First-principles data

aqueous half-reaction [MoOF3(OH)(H2O)]⁻ + H⁺ + e⁻ ⇌ [MoF3(OH)2(H2O)]⁻ by ωB97M-V/SMD//B3LYP-D4 with no outer waters (remark: this method missed its lab check; the method's mean absolute error on like measurements is 0.49 V) -> E° vs SHE -0.34 V
(2×1)-reconstructed Si(100) carrying one Cl on every dimer atom, etch step (*Si)2SiCl2 + HCl(g) → (*Si)SiCl3 + *SiH (HCl breaking the Si-Si back bond; once the site has reacted with 1 Cl2), 1.18 nm² cell by rev-vdW-DF2//r²SCAN+rVV10 (remark: not checked against measurements; includes the strain of a crowded layer) -> binding energy of the reactant on the surface before reaction (negative if bound) -0.16 eV, reaction energy ΔE<sub>r</sub> from the isolated reactants to the product -1.00 eV